Calculated properties

According to DFT (r2SCAN), Y2Co2RhSi (space group C2/m) has a lowest q = 0 optical phonon frequency ν_opt (minus sign if imaginary) of 91.55 cm^-1. According to DFT (PBEsol), ordered In0.4Ga0.6As0.2P0.8 (space group No. 160) has a lowest q = 0 optical phonon frequency ν_opt (minus sign if imaginary) of 37.45 cm^-1, an isotropic average of the lattice thermal conductivity tensor at 300 K of 19.40 W/m-K, a lattice thermal conductivity perpendicular to the c axis at 300 K of 22.54 W/m-K and a mean κ_lat of the monoisotopic crystal at T = 300 K of 19.77 W/m-K. At the hybrid DFT (HSE06) level, AgAuTe2 (space group No. 156) shows a lowest q = 0 optical phonon frequency ν_opt (minus sign if imaginary) of 32.36 cm^-1. According to DFT-LDA, Cs2PbF6 (space group P-3m1) has a lowest q = 0 optical phonon frequency ν_opt (minus sign if imaginary) of 68.39 cm^-1. At the HISS level, MgScPdNi (space group No. 216) shows a lowest q = 0 optical phonon frequency ν_opt (minus sign if imaginary) of 108.3 cm^-1. According to SevenNet-0 (machine-learned potential), TiWNi2Zn2 (space group No. 164) has a lowest q = 0 optical phonon frequency ν_opt (minus sign if imaginary) of 73.18 cm^-1. According to DFT (PBEsol), Al5Sb3Se3 (space group No. 25) has a lowest q = 0 optical phonon frequency ν_opt (minus sign if imaginary) of 40.46 cm^-1. According to PET-OMAD-S (machine-learned potential), Ga3NPAs (space group No. 44) (lattice parameters set to Al3NPAs values) has a lowest q = 0 optical phonon frequency ν_opt (minus sign if imaginary) of 72.86 cm^-1. According to hybrid DFT (HSE06), LiPd2Si (space group No. 225) has a lowest q = 0 optical phonon frequency ν_opt (minus sign if imaginary) of 139.3 cm^-1. At the DFT (r2SCAN) level, AgSeO4 (space group No. 2) (lattice parameters set to AgSO4 values) shows a lowest q = 0 optical phonon frequency ν_opt (minus sign if imaginary) of 64.74 cm^-1. At the SevenNet-l3i5 (machine-learned potential) level, AlAsS3Se (space group No. 1) shows a lowest q = 0 optical phonon frequency ν_opt (minus sign if imaginary) of 59.87 cm^-1. According to rVV10, Hf2TiSe3S3 (space group No. 1) (pressurized to 4.5 GPa) has a lowest q = 0 optical phonon frequency ν_opt (minus sign if imaginary) of 59.61 cm^-1. At the optB88-vdW level, Cr3Si (space group No. 225) (remark: doubtful) shows a lowest q = 0 optical phonon frequency ν_opt (minus sign if imaginary) of 169.8 cm^-1. According to r2SCAN+rVV10, Sn3S5Te (space group No. 156) has a lowest q = 0 optical phonon frequency ν_opt (minus sign if imaginary) of 18.18 cm^-1. At the DFT (PBEsol) level, TiRuIrAl (space group No. 216) shows a lowest q = 0 optical phonon frequency ν_opt (minus sign if imaginary) of 215.1 cm^-1. According to DFT (r2SCAN), TiTa4Mo (space group No. 12) (under uniaxial strain of +1.5% in the [100] direction, other dimensions fixed) has a lowest q = 0 optical phonon frequency ν_opt (minus sign if imaginary) of 99.65 cm^-1.